HSE06 on r²SCAN geometries gives an O atom (bonded to 2 In and 1 Ga; to 2 In, 1 Ga and 1 Zn without the defect; 2.69 Å from the defect) at an O vacancy holding one H (charge +1; as H on metal; the missing O was bonded to 3 In; nearest metals In at 1.9 Å, In at 2.2 Å, In at 2.3 Å, Ga at 2.9 Å and Ga at 3.5 Å) in melt-quenched amorphous InGaZnO4 (quench rate 3 K/ps) (remark: such values missed their lab check; a learned potential made the glass) a ¹⁷O quadrupole coupling constant (C_Q) of 4.26 MHz.